First-principles data

## tetragonal MoTi3C4(100) surface [I4/mmm, tetragonal], slab thickness = 10.7 Å
hybrid DFT (HSE06) results
density of states N(E) averaged over approximately E_F ± 0.2 eV: 0.217 states/eV per atom